Calculated properties

crystal & space group & functional & remark & energy relative to the I4/mmm structure [meV/atom] \\
\hline
Ta$_2$O$_5$ & Cmmm & LDA (VWN) & doubtful: it includes the strain energy of another functional's geometry & -186.4 \\